According to r²SCAN+SOC, In5N2As3 (Imm2) has a density of states within about 0.4 eV of the Fermi energy of 0.039 states/eV per atom.

At the DFT (LDA) level, Al replacing Zn (AlZn) in ZnNi₂Se₄ (I4₁/amd) (substitution level 1/4) shows a density of states within about 0.4 eV of the Fermi energy of 0.627 states/eV per atom.

According to DFT-PBEsol, Pd₃Cu₂In (Cmmm) has a density of states within about 0.4 eV of the Fermi energy of 0.294 states/eV per atom, a G_Hill of 53.42 GPa, a VRH Young's modulus of 145.0 GPa, a νH of 0.357, a longitudinal wave velocity of the polycrystalline aggregate of 4.701 km/s and a polycrystalline transverse sound velocity of 2.216 km/s.

At the GAM level, S replacing Te (STe) in MgPd₇Te₂ (Fmmm) (substitution level 1/6) shows a density of states within about 0.4 eV of the Fermi energy of 0.498 states/eV per atom.

At the DFT-r2SCAN level, neutral Mo on the Ta site (MoTa) (site 3 of 4) in Ta₄NbMo₂C₇ (Cm) (cell size N_atoms = 42) shows a density of states within about 0.4 eV of the Fermi energy of 0.354 states/eV per atom.

According to v2-sregTM, As substituting for Si in Y5Si3 (P63/mcm) (1 in 12) has a density of states within about 0.4 eV of the Fermi energy of 0.639 states/eV per atom.

At the DFT-r2SCAN level, Sn replacing Ge (SnGe) (site 2 of 3) in Ti₃Nb₃Ge₄ (C2) (substitution level 1/12) shows a density of states within about 0.4 eV of the Fermi energy of 0.420 states/eV per atom.

At the r²SCAN+SOC level, Ga replacing Si (GaSi) in LiNi₂Si (Fm3̄m) (substitution level 1/8) shows a density of states within about 0.4 eV of the Fermi energy of 0.535 states/eV per atom.

At the WC level, Be₂SnPbSb₄ (I4̄) shows a density of states within about 0.4 eV of the Fermi energy of 0.132 states/eV per atom.

At the AM05 level, a neutral Pu vacancy defect (VPu) in cubic PuAl₃ (cell size N_atoms = 32) (remark: not the ground state) shows a density of states within about 0.4 eV of the Fermi energy of 1.506 states/eV per atom, a spin polarization near the Fermi level of 65.26 %, a net spin magnetization integrated over the cell of 37.68 μB and a maximum spin magnetic moment on a single atom of 4.996 μB.

According to DFT-PBEsol, Sc₄ZrRh₅ (P4/mmm) has a density of states within about 0.4 eV of the Fermi energy of 0.569 states/eV per atom.

According to DFT-PBEsol, Sc₃ZrO₆ (P2₁/m) has a density of states within about 0.4 eV of the Fermi energy of 0.117 states/eV per atom, a G_Hill of 94.69 GPa, a VRH Young's modulus of 245.4 GPa, a νH of 0.296, a longitudinal wave velocity of the polycrystalline aggregate of 8.151 km/s and a polycrystalline transverse sound velocity of 4.389 km/s.

According to DFT-HSE06, a neutral Bi vacancy defect (VBi) (site 2 of 2) in Y₅SbBi₄ (Immm) (cell size N_atoms = 30) has a density of states within about 0.4 eV of the Fermi energy of 0.181 states/eV per atom.

At the DFT-r2SCAN level, Cd substituting for Pd in Fe12PtPd3 (Im-3m) (1 in 6) shows a density of states within about 0.4 eV of the Fermi energy of 0.852 states/eV per atom, a spin polarization near the Fermi level of -70.42 %, a net spin magnetization integrated over the cell of 71.23 μB and a maximum spin magnetic moment on a single atom of 2.953 μB.

At the DFT-PBEsol level, Ga replacing Pt (GaPt) (next to 6 Te) in Pt₂Te₃ (R3̄m) (with 6.25% gallium) shows a density of states within about 0.4 eV of the Fermi energy of 0.337 states/eV per atom.

According to BEEF-vdW, a neutral Cr vacancy defect (VCr) (14-fold site) in Nb₄WCr₃N₄ (Amm2) (cell size N_atoms = 24) has a density of states within about 0.4 eV of the Fermi energy of 0.481 states/eV per atom.